First-principles data

crystal; symmetry; system; theory; Ir Mössbauer isomer shift with respect to iridium metal [mm/s]
tetragonal PrIr4B4; P42/n, No. 86; 193Ir Mössbauer parameters; r2SCAN; 0.07
tetragonal ScCoIrSi2; I-4m2, No. 119; 193Ir Mössbauer parameters; r2SCAN; 0.61
orthorhombic Sr3IrZn; Pmmn, No. 59; 193Ir Mössbauer parameters; r2SCAN; 1.75
Mo2IrB2; Immm; 193Ir Mössbauer spectrum; r2SCAN; 0.74